Computed values

orthorhombic ordered GaP<sub>0.5</sub>As<sub>0.5</sub> (space group Pmn2<sub>1</sub>, orthorhombic) by PBEsol+D3 -> harmonic average of the effective mass of holes over crystal directions 0.157 m_e